Computed values

crystal  symmetry  theory  remark  result
triclinic Cr<sub>2</sub>SiO<sub>7</sub>  P1  r2SCAN+U  the magnetic order is undecided  max. atomic moment 1.61 μB; spontaneous magnetization 0.19 T; ferromagnetic stabilization energy relative to the lowest competing magnetic order -0.2 meV per magnetic atom
tetragonal EuIrSi<sub>3</sub>  I4mm  DFT (PBE)  -  max. atomic moment 6.60 μB; spontaneous magnetization 0.00 T; magnitude of the spin polarisation P at the Fermi energy 0.0 %; ferromagnetic stabilization energy relative to the lowest competing magnetic order -6 meV per magnetic atom